Computed values

Compound; Case; Functional; Remark; Transition level above valence band of monoclinic HfO2 (+2/0) [eV]
O vacancy near the interface of monoclinic HfO2(001) on amorphous SiO2; in the amorphous SiO2, 6.2 Å away from interface 1; HISS; "one site in one model; includes a wider rearrangement of the stack; the same calculation in HSE06 missed its lab check"; 4.34